N2 Sn1 Sr1 [I-42d, #122]
functional: r2SCAN meta-GGA
remark: signs depend on the cell's orientation
ionic contribution to the Pockels coefficient r<sub>63</sub>: -2.22 pm/V
ionic contribution to the Pockels coefficient r<sub>41</sub>: -0.71 pm/V

Ag1 B3 Ba1 S6 [Cc, #9]
functional: r2SCAN meta-GGA
remark: signs depend on the cell's orientation
ionic contribution to the Pockels coefficient r<sub>33</sub>: -3.14 pm/V
ionic contribution to the Pockels coefficient r<sub>11</sub>: -0.15 pm/V
ionic contribution to the Pockels coefficient r<sub>62</sub>: -0.18 pm/V
ionic contribution to the Pockels coefficient r<sub>21</sub>: 0.01 pm/V
ionic contribution to the Pockels coefficient r<sub>51</sub>: 0.79 pm/V
ionic contribution to the Pockels coefficient r<sub>23</sub>: 0.46 pm/V

Lu5 O24 Y11 [P1, #1]
functional: r2SCAN meta-GGA
remark: signs depend on the cell's orientation
ionic contribution to the Pockels coefficient r<sub>31</sub>: -0.11 pm/V
ionic contribution to the Pockels coefficient r<sub>21</sub>: -0.07 pm/V
ionic contribution to the Pockels coefficient r<sub>32</sub>: -0.07 pm/V
ionic contribution to the Pockels coefficient r<sub>62</sub>: -0.04 pm/V
ionic contribution to the Pockels coefficient r<sub>53</sub>: -0.02 pm/V
ionic contribution to the Pockels coefficient r<sub>22</sub>: 0.04 pm/V

ZnTa2O6 [P321]
functional: r2SCAN meta-GGA
remark: signs depend on the cell's orientation
ionic contribution to the Pockels coefficient r<sub>41</sub>: 0.96 pm/V
ionic contribution to the Pockels coefficient r<sub>11</sub>: 0.84 pm/V